Calculated properties

optB88-vdW predicts that Be3ZnSe4 (P-43m) has a lowest optical phonon at the zone centre (negative if imaginary) of 99.99 cm⁻¹.

MACE-MPA-0 (machine-learned potential) gives Ba2CaNbSe6 (C2/m) (remark: doubtful: it relaxed to a cell whose proportions differ from the given one's by over 8%) a lowest optical phonon at the zone centre (negative if imaginary) of -31.93 cm⁻¹.

r²SCAN predicts that stannite-type Cu2HgSnTe4 (+2.25% equibiaxial strain in (001)) has a strain normal to the (001) plane of -2.785 %.

rMS-RPBEl predicts that Ba4PoTe3 (Pm-3m) has a formation energy of -1.82 eV/atom.

MS-PBEl gives NbIrCo (P63/mmc) a density of states within about 0.2 eV of the Fermi level of 0.735 states/eV per atom.

r²SCAN gives CaGaAlSe2S2 (P21) a hole mass (harmonic mean over directions) of 1.306 m_e, a highest zone-centre vibration of the computed cell of 446.2 cm⁻¹ and an energy of mixing from CaGaAlS4 and CaGaAlSe4 in the Cmcm structure of 6.311 meV/atom.

PBEsol predicts that Al2BNP2 (Cm) (remark: doubtful: the gap is so narrow that the bands may be crossed or inverted) has a theoretical smallest direct gap of 0.226 eV.

PET-MAD-S 1.6 (machine-learned potential) gives V2Al (I4/mmm) a bulk modulus of 145 GPa.

PBEsol gives Zn2GaPN4 (I-4) (+1% equibiaxial strain in (001)) (remark: without LO-TO splitting) a highest zone-center phonon of 858 cm-1.

r²SCAN+D3(BJ)-ATM gives lanthanum arsenate (LaAsO4) (I41/a) a formation energy of -2.64 eV/atom. As measured, LaAsO4 (P21/c) has a formation enthalpy of -1556.9 kJ/mol (298 K).

LDA predicts that Ca6AlPbO2 (Fm-3m) has a theoretical band gap of 0.00 eV.

PET-OMat-S (machine-learned potential) gives SrAgAl6 (P4/mmm) a volume of 21.0 Å³/atom.

r²SCAN predicts that hexagonal gallium sesquisulfide (P61) (-2% equibiaxial strain in (0001)) has a theoretical smallest direct gap of 2.333 eV. In the lab, unstrained Ga2S3 (Cc) shows a band gap of 2.8 eV.

revTPSS gives TiHfCr4 (F-43m) a formation energy of -0.07 eV/atom.

PBEsol gives CaAgGa2Ge (I4mm) a density of states within about 0.2 eV of the Fermi level of 0.233 states/eV per atom, a shear modulus (Hill average) of 23.17 GPa, a Young's modulus (Hill average) of 62.19 GPa, an elastic constant C11 of 78.15 GPa, an elastic constant C12 of 66.29 GPa and an elastic constant C13 of 42.23 GPa.

r²SCAN predicts that Mg4GeSe5 (I4/m) has a bulk modulus of 65 GPa.

N12 predicts that Pb4CdSnTe6 (P-3m1) (remark: doubtful) has an electron effective mass of 0.13 m_e.

rSCAN gives TiBiSe2 (P-6m2) a formation energy of -0.89 eV/atom.

HSE06 predicts that Y3Sc2InN6 (C2/m) (ε_[010] = +3.6%, uniaxial) has a theoretical band gap of 1.63 eV.

PBEsol gives TiNbCu (P4/nmm) a resistivity times mean free path, ρλ (along c) of 15.91 10⁻¹⁶ Ω m².

r²SCAN+D3(BJ) predicts that Lu2NbPO8 (P-42m) (remark: doubtful) has a hole mass (harmonic mean over directions) of 2.471 m_e.

SevenNet-l3i5 (machine-learned potential) predicts that MgZnPbSnS4 (P2/m) has a formation energy of -0.66 eV/atom.

PBEsol gives 2H-YCuO2 (P63/mmc) (at 10 GPa) a volume of 14.0 Å³/atom.

PBEsol gives CrB-type vanadium monoboride (Cmcm) (uniaxially strained by -2.4% along [010], zero transverse strain) a lowest optical phonon at the zone centre (negative if imaginary) of 292.4 cm⁻¹.